First-principles data

Compound	Case	Functional	Remark	net impact-induced energy change after slab relaxation, counting departed species at rest and taking the unimpacted slab plus free projectile as zero [eV]
rearranged form of bare β-Si3N4(0001)	one impact of a neutral 50 eV Ar atom, incident at 55° from the normal, on a line that passes 0.82 Å from N 0.5 Å below the top and 1.53 Å from Si 1.9 Å below the top, slab at 0 K	PBEsol on r2SCAN geometries	not checked against measurements; one trajectory, not a mean	5.73
F/Si(100)-(2×1) (two F per dimer, one on each atom)	one impact of a neutral 50 eV Ar atom, incident at 75° from the normal, on a line that passes 1.24 Å from F 1.5 Å above the top and 0.74 Å from F 1.5 Å above the top, slab at 0 K	RPBE on r2SCAN geometries	not checked against measurements; one trajectory, not a mean	1.25
hydroxylated m-HfO2(-111) (2.3 terminal + 2.3 bridging OH nm⁻²)	one impact of a neutral 25 eV Ar atom, normal incidence, impact parameter 0.89 Å to O (1.8 Å below the top) and 1.97 Å to another O (1.3 Å below the top), slab at 0 K	r²SCAN	not checked against measurements; one trajectory, not a mean; too near zero to tell its sign	0.20
rearranged form of amorphous SiO2 with F	one impact of a neutral 25 eV Kr atom, incident along the normal, on a line that passes 0.56 Å from F 1.4 Å below the top and 0.92 Å from Si 2.3 Å below the top, slab at 0 K	RPBE on r2SCAN geometries	not checked against measurements; the slab is thin for this impact; one trajectory, not a mean; a learned potential made the glass	3.70
reconstructed amorphous Al2O3 with F	one impact of a neutral 35 eV Ar atom, incident along the surface normal, aim point 0.1 Å from the topmost Al, trajectory 0.84 Å from F (1.3 Å above the top) and 0.10 Å from a top Al, T = 0 K	r2SCAN+rVV10 on r2SCAN geometries	not checked against measurements; one trajectory, not a mean; a learned potential made the glass	1.36
clean (111)-oriented copper surface	one impact of a neutral 50 eV Ar atom, target at 0 K, bombarded at 30° to the normal, line of incidence 0.53 and 1.92 Å from two Cu atoms in the top surface plane	RPBE on r2SCAN geometries	not checked against measurements; one trajectory, not a mean	1.32